LAK ΔSCF on r2SCAN geometries run on amorphous InGaZnO4 (cooled at 3 K/ps), Ga atom (neighbours O at 1.83, 1.86 and 1.86 Å; H at 1.61 Å; nearest metal Zn at 2.85 Å; 1.61 Å from the defect) at an O vacancy holding one H (charge -1; as H on metal; the missing O was bonded to 1 Ga and 2 Zn; nearest metals Ga at 1.8 Å, Zn at 2.0 Å, Zn at 2.7 Å, Ga at 3.0 Å and Ga at 3.3 Å) (remark: not checked against measurements; a learned potential made the glass; metals trap two of the electrons, and in HSE06 such forms are almost never as stable as charge +1; includes a lasting rearrangement of the glass; without the cell's charged background, about 0.2 eV higher per unit of positive charge) finished: core-level Ga 2p binding-energy shift (relative to its element's mean in the defect-free film) = 0.14 eV